mBJ run on tetragonal YAlGa2N4 (No. 82), under uniaxial strain of +1.6% in the [001] direction, other dimensions fixed finished: hole conductivity effective mass (directional harmonic mean) = 2.023 m0
revPBE run on orthorhombic NaCaI3 (No. 62) finished: me* = 0.93 m0
PBEsol run on monoclinic PtAgCu4 (No. 6), ε_biax = -0.5% in the (001) plane finished: average DOS within approximately ±0.2 eV of the Fermi level = 0.291 states/eV per atom, strain energy Es = 0.795 meV per atom, mean biaxial stress (tension positive) = -1.669 GPa
PBE run on PbGe5 (C2/m), +3% uniaxial strain along [100] finished: average DOS within approximately ±0.4 eV of the Fermi level = 0.231 states/eV per atom, uniaxial stress (+ tensile, − compressive) = 2.031 GPa
revPBE run on cubic indium monotelluride (No. 216) (remark: doubtful: it includes the strain energy of another functional's geometry) finished: relative energy vs. the I4/mcm polymorph = 104.4 meV per atom
PBEsol+D3(BJ) run on rhombohedral InGaNSb (No. 160), -2.4% strain applied along the [0001] axis (remark: doubtful) finished: avg. Fermi velocity vF = 4.235 10⁵ m/s
GLLB-SC run on zincblende cadmium sulfide (No. 216), ε_biax = -0.75% in the (110) plane finished: hole conductivity effective mass (directional harmonic mean) = 0.381 m0 [experiment: unstrained CdS (wurtzite, P63mc): hole mass = 0.8 m_e]
GFN1-xTB (tight binding) run on rhombohedral ordered Ge0.6Si0.4 (No. 160) finished: theoretical Eg^dir = 0.474 eV
PBE run on trigonal Ti2CN (No. 156), -1.2% strain applied along the [0001] axis finished: average Poisson strain = 0.265 %
vdW-DF2 run on monoclinic In2YAlN4 (No. 8) (remark: doubtful: it includes the strain energy of another functional's geometry) finished: formation energy from the elements = -0.82 eV/atom
LDA run on cubic CaSrSn2O6 (No. 225) finished: hole conductivity effective mass (directional harmonic mean) = 0.980 m0
GLLB-SC run on trigonal Cs4RhCuC4 (No. 164), +4.5% (11-20) biaxial strain, out-of-plane dimension fixed finished: theoretical Eg^dir = 2.642 eV